Calculations on the (10-11) face of Re (space group P6_3/mmc) (16.8 Å slab, cut between atomic planes 1.75 Å apart, reconstructed in a cell of 5.24 × 5.51 Å at 105°, for the Re atom 0.03 Å below the outermost atom) with r2SCAN (remark: in r2SCAN the structure is unstable, or nearly so, even before it's strained) yield a Bader charge of -0.11 e and a minimum Re-Re distance of 2.505 angstrom. Calculations on gaseous Cr(CO)4(SMe2)⁻ (doublet, anion of: tetracarbonyl(dimethyl sulfide)chromium) with ωB97X-D3(BJ) yield a distance from the Cr centre to the nearest ligand C atom of 1.803 angstrom, a longest center-to-ligand Cr–C distance of 1.868 angstrom, a Cr–S separation of 2.345 angstrom, a C-Cr-C bond angle (min.) of 88 degrees, a widest C–Cr–C angle of 160 degrees and a smallest angle between Cr–C and Cr–S bonds at the same Cr atom of 91 degrees. With r2SCAN, we obtain for an O atom (neighbours Ga at 1.90 Å (which has 4 O), Ga at 1.90 Å (4 O), In at 2.08 Å (6 O); 2.56 Å from the defect) at an O vacancy holding one H (charge -1; as H on metal; the missing O was bonded to 1 In and 2 Ga; nearest metals Ga at 1.8 Å, Ga at 2.0 Å, In at 2.4 Å, Ga at 2.8 Å and In at 3.1 Å) in amorphous In-Ga mixed oxide with a molar In-to-Ga ratio of 2:1 (remark: such values missed their lab check; a learned potential made the glass; it may ionize in a larger cell; metals trap two of the electrons, and in HSE06 such forms are almost never as stable as charge +1) a nuclear quadrupole coupling constant C_Q of ¹⁷O of 5.06 MHz and a ηQ of 0.11. With HSE06 ΔSCF on r²SCAN+rVV10 geometries, we obtain for a Cl atom (in Cl5Si2; bonded to Si; one of 5 alike) of the adsorbed product of the step O-H* + Si2Cl6 → O-Si(SiCl3)Cl2* + HCl (SiCl3 = trichlorosilyl) on hydroxylated anatase TiO2 (001) facet with 4.7 singly coordinated OH groups per nm² (surface concentration Γ = 0.78 nm⁻²) (remark: not checked against measurements; the real surface's full reconstruction is left out; the product may have lower forms) an EB(Cl 2p3/2) − EB(Cl 2p3/2, Cl bonded to Si in Si2Cl6 gas) of -1.12 eV.